D8m Mo5Si3, vanadium incorporated on the Mo sublattice (6-fold site), 5% V doping; HSE06; density of states within about 0.4 eV of the Fermi level: 0.461 states/eV per atom
ordered Mo0.5W0.5Rh3Al2 (space group I4/mmm, No. 139); PBEsol; density of states within about 0.4 eV of the Fermi level: 0.406 states/eV per atom; shear modulus (Hill average): 136.8 GPa; Young's modulus (Hill average): 345.6 GPa; highest zone-centre vibration of the computed cell: 384.1 cm⁻¹; energy of mixing from WRh3Al2 and MoRh3Al2 in the P4/mmm structure: -1.673 meV/atom; Poisson's ratio (Hill average): 0.263
RhSb3Se8 (space group R-3m, No. 166); LDA; density of states within about 0.4 eV of the Fermi level: 0.402 states/eV per atom
D022 TaPd3, Re incorporated on the Pd sublattice (Re_Pd) (site 1 of 2), 1 of 27 replaced; r2SCAN; density of states within about 0.4 eV of the Fermi level: 0.429 states/eV per atom